Simulation summary

Sb₄SeSTe₄ (space group Pm), 2D sheet, N = 2 layers
functional: optB88-vdW
remark: doubtful
valence band maximum below the vacuum level: 5.1 eV

Si₇C (space group P-43m), neutral Si vacancy defect (Vac_Si) (next to 1 C), supercell of 32 atoms
functional: r2SCAN
greatest distance moved by any host atom: 0.404 angstrom

SbBr3 (space group C2/m), sheet, 2 layers
functional: HSE06
theoretical bandgap: 3.1 eV

Bi2O2Se (space group I4/mmm), (101) surface, 7.4 Å film
functional: r2SCAN
theoretical direct band gap: 2.227 eV

half-Heusler ZrCoSb (space group F-43m), Te substituting for Sb, 1 in 8
functional: AM05
theoretical energy separation between the highest filled and lowest empty states: 0.000 eV

Ru₂WZr₃Si₃ (space group Amm2)
functional: PBE
mean atomic volume: 16 A^3/atom

RbKCu2O4 (space group Amm2)
functional: PBEsol
G_Hill: 15.99 GPa
Young's modulus E in the Hill approximation: 41.87 GPa
VRH Poisson's ratio: 0.309
polycrystalline P-wave velocity: 4.018 km s⁻¹
shear sound speed (polycrystalline): 2.112 km s⁻¹
θD from the mean sound velocity: 266.9 K

Na3Cl2I (space group P-3m1)
functional: PET-OMAD-S+D3(BJ) (machine-learned potential)
elastic stiffness coefficient c44: 19.83 GPa
VRH Poisson's ratio: 0.256
polycrystalline P-wave velocity: 3.886 km s⁻¹
shear sound speed (polycrystalline): 2.225 km s⁻¹
θD from the mean sound velocity: 255.3 K

GaInSeTe (space group P3m1)
functional: PBE+D3(BJ)
elastic stiffness coefficient c44: 11.51 GPa
VRH Poisson's ratio: 0.255

sulvanite copper niobium selenide (space group P-43m), Re substitutional on Nb (Re_Nb), 1 out of 4
functional: B3LYP
theoretical energy separation between the highest filled and lowest empty states: 1.628 eV
net spin magnetic moment per cell: 2 Bohr magnetons
largest atomic spin magnetic moment: 1.306 Bohr magnetons

Bi₂Sb₂Se₃Te₃ (space group C2/m)
functional: PET-MAD-S 1.6+D3(BJ) (machine-learned potential)
remark: without LO-TO splitting
ω_max(Γ): 183 1/cm

AlInBAs₃ (space group P3m1), neutral O at an interstitial site (Oᵢ), supercell of 24 atoms
functional: PBE+D3
density of states N(E) averaged over approximately EF ± 0.4 eV: 0.066 states/eV per atom